Computed values

crystal & case & functional & remark & result \\
\hline
S in place of Co at the B20 CoSi(001) ∥ O-terminated α-quartz SiO2(0001) coincidence interface & solute on an Co site, 0.8 Å from the interface, 1.54 nm²/solute, 8:7 matched surface cells, rotated 0°, SiO2 strained by 2.9%/1.8% & DFT-r2SCAN & not checked against measurements; an idealized interface, with no sites tried inside the SiO2; the partner has distorted; the host has moments that may be an artifact; the interface was relaxed in a higher electronic state; the solute relaxes over 1 Å off that site & ΔE_seg from a substitutional site in bulk CoSi (negative = attractive) -5.14 eV \\
antimony on Si sites in the B20 CoSi(001) / Ti-terminated TiN(111) coincidence interface & area per solute 1.15 nm², supercell with 6:15 surface cells, rotation angle 0°, in-plane strains in TiN of 1.5% and -2.4% & RPBE & not checked against measurements; an idealized interface, with no sites tried inside the TiN; the interface was relaxed in a higher electronic state & segregation energy at the most stable site, relative to a substitutional site in bulk CoSi (negative = favorable segregation) -1.34 eV \\
Cl substituting for Si at the coincidence interface of B20 CoSi(001) with Ta-terminated WC-type TaN(0001) & substituting on the most open Si site, one solute atom per 1.54 nm², matched at 8:21 surface cells, rotated by 0°, TaN strained by -0.5% and -1.5% & DFT-r2SCAN & not checked against measurements; an idealized interface, with no sites tried inside the TaN; the host has moments that may be an artifact; the interface was relaxed in a higher electronic state & ΔE_seg from a substitutional site in bulk CoSi (negative = attractive) -2.25 eV \\